DFT results

gaseous Ti(NEt2)⁻, triplet, anion of: (diethylamido)titanium by ωB97X-D3(BJ) -> Ti–N interatomic distance 1.996 angstrom
intermediate in the aqueous cleavage of the Ti-N bond of Ti(OH)3-NHTi(OH)3 (a cluster model of the oxidised surface of a nitride of Ti) by HF, 3 further explicit waters, etchant at 1 mol/L, a path on which the metal first binds the new group; at this point: with the bond whole and a new group other than water on the metal by B3LYP-D4/C-PCM -> interatomic distance r(Ti-N) for the bond to the departing group 2.177 angstrom, Ti–F distance to the incoming group 1.874 angstrom, ∠(new ligand–central atom–leaving group) 84 °